Calculated properties

* β-Si3N4 (space group P63/m, hexagonal), C_N–Al_Si center, charge +1, spin 1/2, on the N site with 3 Si at a mean 1.73 Å, about C1 symmetry, nucleus: N with 2 Si at 1.71 Å and 1 Al at 1.79 Å, 3.07 Å from the atom with the most spin: DD-PBE0 on HSE06 geometries ¹⁴N Fermi contact hyperfine constant 9.49 MHz, ¹⁴N anisotropic hyperfine constant b (A∥ = a + 2b) 2.92 MHz, ¹⁴N nuclear quadrupole coupling constant -1.63 MHz, site spin magnetisation (Voronoi-cell integration) 0.054 electrons
* wurtzite GaN (space group P63mc), vacancy of Ga next to a vacancy of N, charge -1, spin 1/2, about C1 symmetry, nucleus: N with 4 Ga at 1.94 to 1.96 Å, 2.97 Å from the atom with the most spin: DD-PBE0 on HSE06 geometries ¹⁴N Fermi contact hyperfine constant 4.06 MHz, ¹⁴N anisotropic hyperfine constant b (A∥ = a + 2b) 2.11 MHz, ¹⁴N nuclear quadrupole coupling constant 0.05 MHz, site spin magnetisation (Voronoi-cell integration) 0.037 electrons